Computed values

At the DFT-r2SCAN level, CoFe2 in I4/mmm, no. 139 shows a K_0 of 196 GPa.

According to DFT-r2SCAN, Ir4DyCsGe4 in P4/mmm, no. 123 has an average surface energy γ_avg of the Wulff particle of 0.67 J m⁻², a percentage area of the main crystallographic form in the equilibrium habit of 55 %, a Wulff shape flatness of 3.19, an elongation of the crystal's equilibrium form of 1, a degree of sphericity of the equilibrium crystal habit of 0.76 and an energy of formation of a 5 nm nanocrystal of -0.441 eV atom⁻¹.

At the DFT-PBEsol level, Sn2AuPd5 in P4/mmm, no. 123 shows a theoretical electronic band gap of 0.00 eV.

According to r²SCAN+rVV10, the SnCa5S6(0001) surface in P-3m1, no. 164 has an IP of 5.50 eV.

At the DFT-r2SCAN level, RuMgBaLiSi in P4/nmm, no. 129 shows a K_0 of 41 GPa.

According to DFT-r2SCAN, PtNi6 in C2/m, no. 12 has an elastic shear modulus of 97 GPa and a Young's modulus E of 253 GPa.

According to DFT-r2SCAN, CsSb2O8P in C2/m, no. 12 has a formation energy from the elements of -1.93 eV atom⁻¹.

According to DFT-r2SCAN, TlCuGaO4 in P21/m (remark: with spin-orbit coupling) has an energy relative to competing phases of 31 meV/atom.